{"formula": "tetragonal AgIn₅Te₈", "sg": "P4̄2m, no. 111", "xc": "phonons at Γ and the response to a field (r²SCAN+rVV10)", "static permittivity, as AMSET was given it": 12.5, "polar phonon's effective energy [meV]": 16}
{"formula": "monoclinic AgHg₂AlTe₄", "sg": "Pc, no. 7", "case": "temperature: 300, bands: hse06, carriers: electrons, doping: 19", "xc": "phonons at Γ and the response to a field (r²SCAN+rVV10)", "static permittivity, as AMSET was given it": 15.2, "polar phonon's effective energy [meV]": 11}
{"formula": "tetragonal Hg₃ZnS₄", "sg": "I4̄2m, no. 121", "case": "temperature: 600, bands: hse06, carriers: holes, doping: 19", "xc": "phonons at Γ and the response to a field (r²SCAN+rVV10)", "static permittivity, as AMSET was given it": 19.0, "polar phonon's effective energy [meV]": 21}
{"formula": "tetragonal Zn₂BiSb₃", "sg": "P4₁, no. 76", "case": "temperature: 600, bands: hse06, carriers: electrons, doping: 19", "xc": "phonons at Γ and the response to a field (r²SCAN)", "static permittivity, as AMSET was given it": 15.3, "polar phonon's effective energy [meV]": 16}
{"formula": "tetragonal TlInSe2", "sg": "I4/mcm", "case": "temperature: 600, bands: hse06, carriers: electrons, doping: 19", "xc": "phonons at Γ and the response to a field (r²SCAN+rVV10)", "static permittivity, as AMSET was given it": 29.1, "polar phonon's effective energy [meV]": 12}
{"formula": "cubic Ra₂AuP", "sg": "Fm3̄m, no. 225", "case": "temperature: 600, bands: hse06, carriers: electrons, doping: 19", "xc": "phonons at Γ and the response to a field (r²SCAN+rVV10)", "static permittivity, as AMSET was given it": 27.9, "polar phonon's effective energy [meV]": 24}
{"formula": "tetragonal Ga₂MoO₆", "sg": "P4₂/mnm, no. 136", "xc": "phonons at Γ and the response to a field (r²SCAN)", "static permittivity, as AMSET was given it": 48.5, "polar phonon's effective energy [meV]": 65}
{"formula": "orthorhombic ZnInON", "sg": "Pca2₁, no. 29", "xc": "phonons at Γ and the response to a field (r²SCAN)", "static permittivity, as AMSET was given it": 12.3, "polar phonon's effective energy [meV]": 66}